| Formula | Space group | System | Method | Remark | Calculated band gap [eV] |
|---|---|---|---|---|---|
| monoclinic PdIrCo<sub>2</sub>Si<sub>4</sub> | Pm | periodic 1/1 multilayer | PBEsol | - | 0.0 |
| gallium(III) antimonide (GaSb) | - | 2D form, bilayer, parallel stacking, Sb over Ga | LDA | - | 0.0 |
| TiZrN2 | P-6m2 | - | PBE | - | 0.0 |
| orthorhombic ordered In<sub>0.5</sub>Ga<sub>0.5</sub>S | Pmn2<sub>1</sub> | - | PBEsol | - | 1.2 |
| HfTiN2 | P-6m2 | - | PW91 | - | 0.0 |
| monoclinic Ge4SSeTe2 | Pm | - | B3PW91 | - | 1.3 |
| orthorhombic BaSrZrTiO<sub>6</sub> | Pmm2 | periodic 2/2 multilayer | PBE0 | - | 4.6 |
| orthorhombic In<sub>2</sub>GaAlAs<sub>2</sub>P<sub>2</sub> | Pmm2 | periodic 1/1 multilayer | PBE+D3(BJ) | - | 0.5 |
| orthorhombic TiGaAl<sub>2</sub>Sb<sub>2</sub>As<sub>2</sub> | Pmm2 | periodic 4/4 multilayer | PBE | - | 0.0 |
| HgGeSe<sub>2</sub> | - | 2D form, bilayer, parallel stacking, Se over Se | LDA | doubtful: the gap is so narrow that the bands may be crossed or inverted | 0.1 |
| monoclinic MgZnCd<sub>2</sub>O<sub>4</sub> | Cm | periodic 1/1 multilayer | PBE0@PBE | - | 2.6 |
| trigonal ordered Sn<sub>0.125</sub>Ge<sub>0.125</sub>Si<sub>0.75</sub> | P3m1 | periodic 1/1 multilayer | PBE | - | 0.0 |
| tetragonal TiGaAl<sub>2</sub>As<sub>4</sub> | P-4m2 | - | r²SCAN | - | 0.0 |
| orthorhombic PdAuBi<sub>8</sub> | C222 | - | PW91 | - | 0.0 |
| WSSe | - | 2D form, bilayer, 180° twist, Se on top of S | HSE06 | - | 1.7 |
| Zr2TaNbN4 | Cm | 1 + 1 superlattice | r²SCAN | - | 0.0 |